Calculated properties

gallium antimonide-I, aluminum at an interstitial site (Al_i) | HSE (remark: a lower state may be missing; this method missed its lab check) | highest stable charge state 1 e | lowest stable charge state q 0.00 e
bare (0001)-oriented cobalt surface, surface Co atom (bonded to 9 Co, and to Al of the adsorbate; level with the adsorbate-free surface's top heavy atom; one of 3 alike) beside reacted AlCl3 (split into AlCl (on Co) and 2 × Cl (on Co)), coverage 1.19 per nm² | RPBE ΔSCF on r2SCAN+rVV10 geometries (remark: its lab check passed, but had no case like this; its calibration, in a metal, may not carry over; other products may be lower; about the mean of a spin-split line) | binding energy E_b of the cobalt 2p3/2 level with respect to the Fermi energy after calibration to one experimental line 778.19 eV
gas-phase SiH3⁺ formation via e⁻ + Se(SiH3)Cl → SeCl + SiH3⁺ + 2e⁻ | r2SCAN-D4//ωB97X-D3(BJ) (remark: not checked against measurements) | minimum energy thermochemically required for the reaction at 0 K 11.19 eV
dissociative attachment of an electron to an isolated SiF4(thf) molecule to give atomic fluorine and a SiF3(thf)⁻ anion made up of loosely bound fragments, thf: tetrahydrofuran | r2SCAN-D4//ωB97X-D3(BJ) (remark: not checked against measurements) | minimum energy thermochemically required for the reaction at 0 K 4.59 eV
SiO2 glass with six Si atoms per OH group (represented by Si36O75H6), one CO molecule, at one cell's bottleneck, centred 2.33 Å from the nearest atom of the undisturbed glass, closest contact C to O 2.58 Å | r2SCAN on r2SCAN+rVV10 geometries (remark: not checked against measurements; the glass is a bond-switching model; what the saddle joins is unconfirmed) | percolation barrier for permeation through the glass, measured from the free gas 0.55 eV | diffusion activation energy E_D (maximum along the most favourable pathway through the glass, measured from the most stable site) 0.67 eV
β-Si3N4(0001) with 6.0 NH2 and 6.0 NH per nm², reaction N-H* + AlEt3 → N-AlEt2* + C2H6 (first ligand exchange), 1.50 nm² cell | RPBE//r2SCAN+rVV10 (remark: not checked against measurements) | pre-reaction adsorption energy, negative when bound -0.24 eV | ΔE_rxn from the separated reactants to the separated products -0.78 eV | reaction energy ΔE, separated reactants → separated products, at the most favorable site found -0.61 eV | reaction energy from separated reactants to adsorbed products, before desorption -0.51 eV | desorption energy of the gaseous product -0.28 eV
clean Si(001)-(2×1) apart from the reaction site, reaction BH2* → BH* + H* (decomposition of an adsorbed fragment; the group's H moves to a surface Si atom that is three or more bonds from its site, and its B atom bonds to a surface Si atom that is two bonds from its site) at the two atoms of one dimer (Si-BH2 and Si-H), 2.36 nm² cell | HSE06-D3(BJ)//r2SCAN+rVV10 (remark: r2SCAN+rVV10 missed its lab check on barriers; a bare dimer is flat rather than buckled in some state; a spin crossing wasn't calculated; a structure isn't fully relaxed; its electronic state is in doubt; the surface rearranged as it relaxed) | activation energy 1.94 eV | energy barrier of the reverse step 2.38 eV
Pt_4 supported on the 0.25 ML (2×2) phase of hcp-bound O on Ru(0001), lowest form found, unreacted with the surface | r2SCAN+rVV10 (remark: this method missed its lab check; a larger cell may hold a lower, longer shape; rests on an intact structure that is metastable against reacting with the surface; the program warned about an electronic state; the slab's magnetism may be an artefact) | E_detach (one atom to an isolated adatom) 0.51 eV
bare Cu(100) facet, reaction MoO2Cl2 → MoO2Cl* + Cl* (dissociative adsorption), 1.01 nm² cell | rev-vdW-DF2//r2SCAN+rVV10 (remark: not checked against measurements) | pre-reaction adsorption energy, negative when bound -1.40 eV | reaction energy relative to the separated reactants -1.45 eV | reaction energy for the lowest-energy site found, from separated reactants to product -1.70 eV
distorted form of the adsorbate-free c-TaN(100) surface, surface Ta atom (bonded to 5 N, and to F of the adsorbate; 0.5 Å below the adsorbate-free surface's top heavy atom; one of 2 alike) beside reacted NF3 (split into N (on Ta) and 3 × F (on Ta)), coverage 0.65 per nm² | RPBE ΔSCF on r2SCAN+rVV10 geometries (remark: its lab check passed, but had no case like this; the thin slab distorts; the surface is metastable, as it has a lower form; the slab is probably too thin, so it may be 0.4 eV off; other products may be lower) | Ta 4f7/2 relative binding energy (substrate line set to zero) 0.21 eV
P42/nmc-phase Hf0.5Zr0.5O2 whose cation sites are 6.25% Al and whose O sites are 1.56% vacant, the vacancies compensating the dopant, clamped to the polar phase's (001) plane at 0% biaxial strain, in its own lowest orientation, one quasi-random Hf15Zr15Al2O63 cell | r2SCAN+rVV10 (remark: not checked against measurements; the tetragonal cell is distorted, and is tetragonal only on average; the atoms moved further after the cell was relaxed, which leaves some stress) | ⟨ε_∞⟩ 4.77
Si segregant at the Ti-terminated Rh(111)/TiN(111) coincidence interface, one solute atom per 1.00 nm², matched at 16:13 surface cells, rotated by 13.9°, TiN strained by -0.4% and -0.4% | r²SCAN (remark: not checked against measurements; an idealized interface, with no sites tried inside the TiN; the conductor would break within itself first) | E_seg^FS, solute from a bulk substitutional site in Rh to the Rh fracture surface (negative = binding) -0.61 eV